Formula	Space group	System	Functional	Remark	Result
amorphous SiO2 surface model (OH coverage = 4.1 nm⁻²)	-	band of the skeletal bend at N bonded to two C and Hf (mixed with the torsion of CH3 bonded to N; torsion of CH3 bonded to C; one mode per cell) at the reacting site before the step O-H* + O-Hf(NEtMe)3* → (O)2Hf(NEtMe)2* + HNEtMe (earlier: Hf(NEtMe)4 binds at O-H and loses NEtMe as HNEtMe), cell area 1.5 nm²	PBEsol	such values missed their lab check in r2SCAN+rVV10; one small patch, and a learned potential made the glass; less sure, as it couples to atoms that were held	harmonic frequency ω 315 cm⁻¹
hydrogen-terminated Si(001) 2×1 surface	-	band of the scissor of GeH2 bonded to two Si (one mode per cell) at the reacting site before the step H* + H* → H2(g) (with one atom from each of two neighbouring top atoms that aren't dimerised (SiH-H and GeH-H); each site atom also has an outer H), cell area 2.4 nm²	r²SCAN+rVV10	-	harmonic frequency ω 844 cm⁻¹; ν̃_harm with H replaced by ²H 601 cm⁻¹
HfSiO4	I41/amd	Si on Hf's site next to interstitial H, charge -1, C1 symmetry, local vibrational mode: the 3rd highest of 4, mostly of atoms other than the defect's H and Si, in a phonon gap	r2SCAN	its lab check passed, but had no case like this	harmonic frequency ω 831 cm⁻¹; harmonic LVM frequency ω with ³⁰Si instead of ²⁸Si as the defect Si atom 831 cm⁻¹; harmonic wavenumber after ¹⁶O → ¹⁸O isotopic substitution of one oxygen atom 1.72 Å from the defect's silicon 803 cm⁻¹
beta-silicon nitride	-	Hf on the Si site adjacent to B on the Si site (Hf_Si–B_Si), charge 0, C1 but nearly Cs symmetry, local vibrational mode: the 2nd highest of 3, in a phonon gap	PBEsol at r²SCAN's lattice	its lab check passed, but had no case like this; may lie within the host's longitudinal optical band	harmonic frequency ω 789 cm⁻¹
hydroxylated α-Al2O3(0001), with 15.3 bridging OH per nm²	-	gain peak (mostly the O-H stretch of hydrogen-bonded OH bonded to two Al; the highest in wavenumber of 3 such) in the infrared difference spectrum (after less before, reacting groups only, field normal to the surface, 20 cm-1 line width) of the step O-H* + MoF6 → O-MoF5* + HF, 1.4 nm² cell	r²SCAN+rVV10	such values missed their lab check in r2SCAN+rVV10; the product may have lower forms	harmonic frequency ω 3831 cm⁻¹
wurtzite GaN	P63mc	B on Ga's site next to interstitial H, charge +1, Cs symmetry, local vibrational mode: the 2nd highest of 13	r2SCAN	-	harmonic frequency ω 938 cm⁻¹; ω_harm (defect H → D) 929 cm⁻¹; harmonic LVM frequency for ¹⁰B instead of ¹¹B at the defect B site 967 cm⁻¹
rock-salt magnesia	-	H interstitial defect adjacent to N on the O site (H_i–N_O), charge 0, C3v symmetry, local vibrational mode: the highest of 2, mainly a stretch of N-H	HSE06 at r²SCAN's lattice	-	harmonic frequency ω 3502 cm⁻¹
4H-silicon carbide	-	C interstitial adjacent to P on the Si site (C_i–P_Si), 4H polytype, charge 0, Cs symmetry, local vibrational mode: the 2nd highest of 4, shared by the defect's C and P	RPBE at r²SCAN's lattice	may lie within the host's longitudinal optical band	harmonic frequency ω 977 cm⁻¹
hydroxylated monoclinic HfO2(-111), with 2.3 terminal OH and 2.3 bridging OH per nm²	-	loss peak (mostly the O-H stretch of weakly hydrogen-bonded OH bonded to Hf) in the infrared difference spectrum (after less before, reacting groups only, field normal to the surface, 20 cm-1 line width) of the step (O)2HfCl2* + H2O → (O)2HfCl(OH)* + HCl (earlier: HfCl4 binds at O-H and loses Cl as HCl, then the grafted group loses Cl as HCl to another O-H), 1.3 nm² cell	r²SCAN+rVV10	such values missed their lab check in r2SCAN+rVV10; the product may have lower forms	harmonic frequency ω 3740 cm⁻¹
monoclinic zirconium dioxide	#14	H interstitial defect adjacent to Y on the Zr site (H_i–Y_Zr), charge 0, C1 symmetry, local vibrational mode: the highest of 2, mainly a stretch of O-H	HSE06 at r²SCAN's lattice	-	harmonic frequency ω 3609 cm⁻¹
gaseous PO2H	-	name: hydridodioxophosphorus	ωB97X-D3(BJ)	-	harmonic normal-mode frequency no. 1 of 6 counted from the lowest 474 cm⁻¹; harmonic normal-mode frequency no. 2 of 6 counted from the lowest 643 cm⁻¹; harmonic normal-mode frequency no. 3 of 6 counted from the lowest 1018 cm⁻¹; harmonic normal-mode frequency no. 4 of 6 counted from the lowest 1193 cm⁻¹; harmonic normal-mode frequency no. 5 of 6 counted from the lowest 1513 cm⁻¹; harmonic normal-mode frequency no. 6 of 6 counted from the lowest 2521 cm⁻¹